Simulation summary

zinc-blende InAs (F-43m), interstitial H, charge +1, no free-carrier scattering, 1e20 defects/cm³; r2SCAN + T-matrix and Boltzmann transport (remark: this method missed its lab check on dopants that give free carriers; the defect's scattering is probably a little low; the host's gap nearly or wholly closes in this functional; rough, as an atom is too loosely held to be harmonic); lattice thermal conductivity κ$_L$ at 300 K for a boundary mean free path of 20 nm: 2.70 W/(m K); lattice thermal conductivity κ$_L$ at 300 K for a boundary mean free path of 100 nm: 5.03 W/(m K); lattice thermal conductivity κ$_L$ at 300 K for a boundary mean free path of 1000 nm: 8.35 W/(m K)
amorphous phase of In-Ga-Zn-O with 4:2:3 cation stoichiometry, O atom (bonded to 2 In and 2 Ga at 1.84 to 2.43 Å), no defects, quench #5; r2SCAN with semicore states (remark: such values missed their lab check; a learned potential made the glass); ¹⁷O QCC (C_Q): -2.59 MHz
a-Si$_3$N$_4$ with an areal density of 4.3 per nm² for NH$_2$ and 4.3 per nm² for NH, reaction [C2H2N3]* + MoCl5 → Cl* + [C2H2N3]MoCl4 at a full inhibitor layer of 1,2,4-triazole (bound by triazole + NH2* → C2H2N3* + NH3; 3.4 per nm²), lateral cell area: 1.16 nm²; r2SCAN+rVV10 (remark: not checked against measurements; its edge-sharing tetrahedra may be unusually reactive; one patch of a glass that a learned potential made; the slab has a lower form); reaction energy from the separated reactants to the adsorbed products: -0.54 eV; reaction energy between isolated reactants and isolated products: 0.25 eV
Os(0001)/Rh(111) interface (hcp/fcc), bottom-up layer order, up to 0.9% applied strain, close-packed rows parallel; r2SCAN (remark: an idealized interface); plane-to-plane distance from the top layer of the lower osmium to the bottom layer of the upper rhodium: 2.16 Å; shortest Os–Rh distance across the interface between the lower Os and upper Rh slabs: 2.67 Å